Computed values

DFT-r2SCAN gives Cu₂Pd₅Ta [I4/mmm] a theoretical band gap with spin-orbit coupling of 0.00 eV.